First-principles data

DFT-r2SCAN predicts that tetragonal Sc4Au5In (#123) has a states at the Fermi level per eV per atom of its element (Sc 3d) of 0.79, a states at the Fermi level per eV per atom of its element (Au 5d) of 0.088, a states at the Fermi level per eV per atom of its element (In 5s) of 0.10 and a states at the Fermi level per eV per atom of its element (In 5p) of 0.39. DFT-r2SCAN predicts that tetragonal ScNi5Al2 (#139) has a states at the Fermi level per eV per atom of its element (Sc 3d) of 0.16, a states at the Fermi level per eV per atom of its element (Ni 3d) of 0.36 and a states at the Fermi level per eV per atom of its element (Al 3p) of 0.20. DFT-r2SCAN gives trigonal Pt3AgAu2 (#164) a states at the Fermi level per eV per atom of its element (Pt 5d) of 0.62, a states at the Fermi level per eV per atom of its element (Ag 4d) of 0.047 and a states at the Fermi level per eV per atom of its element (Au 5d) of 0.084. DFT-r2SCAN gives Sr2CaAu2 (P4/mbm) a states at the Fermi level per eV per atom of its element (Sr 4d) of 0.68, a states at the Fermi level per eV per atom of its element (Ca 3d) of 0.70 and a states at the Fermi level per eV per atom of its element (Au 5d) of 0.046.